DFT results

When Ga3Al2Sb5 [R3m] (+1.5% uniaxial strain along [11-20]) is calculated with PBE, the atomic volume is 30 Å³ per atom.

We ran EAM (force field) on the Pt-Au compound PtAu [P-6m2] and found that its atomic volume is 17 Å³ per atom.